DFT results

Formula	Space group	System	Method	Remark	Result
Mg3CdO4	P-6m2	-	PBEsol	-	frequency of the lowest Γ-point optical mode (negative values denote imaginary frequencies) 110.0 cm^-1; average ε_∞ 3.657; directionally averaged long-wavelength refractive index 1.912
CaZn₃Se₄	R3m, No. 160	-	PBEsol	-	computed lowest direct band-gap energy E_dir 1.258 eV
KRbZrClI₃Br₂	P1, No. 1	-	r2SCAN	-	volume per atom 39 Å^3/atom
CaBi₂ZrO₆	R3, No. 146	at 6 GPa	LDA	-	volume per atom 14 Å^3/atom
Na₃BiS₄	I4̄3m, No. 217	-	PBEsol	doubtful	static ε_r 18
In3GaN2As2	Cm	+0.5% biaxial strain in the (010) plane	r2SCAN	-	volume per atom 20 Å^3/atom
Ca₄Pt₂FeNiN₂	I4/mmm, No. 139	-1.6% biaxial strain in the (001) plane	EV93	-	net spin moment 0.2 μ_B/atom
CdZn4S3Te2	R3m	+1.5% biaxial strain in the (11-20) plane	HSE06	-	volume per atom 25 Å^3/atom
germanium(IV) sulfide	P4₂/nmc, No. 137	-	HSE06+D3(BJ)	-	computed lowest direct band-gap energy E_dir 2.554 eV
NiCuTe	F4̄3m, No. 216	at 20 GPa	PBEsol	-	frequency of the lowest Γ-point optical mode (negative values denote imaginary frequencies) 174.5 cm^-1
SnHfO₄	Pmn2₁, No. 31	-	HSE06	-	computed E_gap 4.1 eV
Be₂Zn₃S₃Se₂	R3m, No. 160	-	PBEsol	-	Debye temperature from elastic constants 382.3 K
lithium hexafluorotantalate	C2/m, No. 12	-	HSE06+BSE	-	ground-state direct-exciton binding energy 3.905 eV; E_X (lowest bright state) 5.871 eV; refractive index at λ = 589 nm from the Bethe–Salpeter equation 1.526
La₂ScGa₂	Immm, No. 71	-	PBEsol	-	volume per atom 26 Å^3/atom
TaCo₂Cu	P4/mmm, No. 123	-	PBEsol	-	density of states within about 0.2 eV of the Fermi energy 0.170 states/eV per atom; average electron speed at the Fermi level 4.178 10⁵ m/s; VRH shear modulus G 118.6 GPa; Young's modulus E in the Hill approximation 306.4 GPa; C11 368.1 GPa; C12 154.7 GPa
TiSiC₂	P4̄m2, No. 115	at 5 GPa	PBEsol	-	volume per atom 11 Å^3/atom
Ca2CoPtN	P4/mmm	-	optB88-vdW	-	density of states within about 0.2 eV of the Fermi energy 0.500 states/eV per atom
calcium tungsten oxide	I4₁/a, No. 88	-	mBEEF	-	computed lowest direct band-gap energy E_dir 4.561 eV
GeV2S4Se2	P-3m1	-	HSE06	-	largest on-site spin moment 1.274 μB
CsKSe	R3̄m, No. 166	-	PBEsol	without LO-TO splitting	top zone-centre optical mode 128 cm^-1
TaTi₃	I4/mmm, No. 139	-	LDA	-	ΔH_f 0.1 eV atom⁻¹
GeBi₄Te₇	P3̄m1, No. 164	-2% biaxial strain in the (0001) plane	GFN1-xTB (tight binding)	-	strain-induced change in total energy 3.702 meV atom⁻¹; mean in-plane stress σ_∥ (positive = tensile) -1.060 GPa
alpha-magnesium sesquicarbide	-	-	HSE06	-	computed E_gap 2.5 eV
CuAl₆Si₂	P6̄2m, No. 189	-	MACE-MPA-0 (machine-learned potential)	without LO-TO splitting	top zone-centre optical mode 338 cm^-1
WC-type molybdenum mononitride	P6̄m2, No. 187	-	PBEsol	-	density of states within about 0.2 eV of the Fermi energy 0.531 states/eV per atom; average electron speed at the Fermi level 6.425 10⁵ m/s
CoIn₂	P4/mmm, No. 123	-	HSE06	-	ΔH_f 0.2 eV atom⁻¹
Cs₂KH₆N₃	Cm, No. 8	-	LDA	doubtful	harmonic average of the effective mass of holes over crystal directions 3.399 m_e
VPd₂Cu	I4/mmm, No. 139	-	WC	-	density of states within about 0.4 eV of the Fermi energy 0.740 states/eV per atom; largest on-site spin moment 1.413 μB
CdHg₃Se₃Te	R3m, No. 160	-	Stillinger-Weber (force field)	-	VRH shear modulus G 19.70 GPa; Young's modulus E in the Hill approximation 52.17 GPa; C11 77.88 GPa; C12 36.11 GPa; C13 33.79 GPa; C33 81.27 GPa
Hf₃SiO₈	I4̄2m, No. 121	-	r²SCAN+D3(BJ)	-	average ε_∞ 4.353; directionally averaged long-wavelength refractive index 2.086; linear birefringence (e-ray index minus o-ray index) -0.061
KNaIn₂IBr₃	Pm, No. 6	-	HSE06	-	highest Γ-point phonon frequency of the simulation cell 135.8 cm^-1; formation energy referenced to the P2/m phases of KNaIn₂I₄ and KNaIn₂Br₄ 1.337 meV atom⁻¹
Ti2InGa	P4/mmm	-	r2SCAN	-	volume per atom 17 Å^3/atom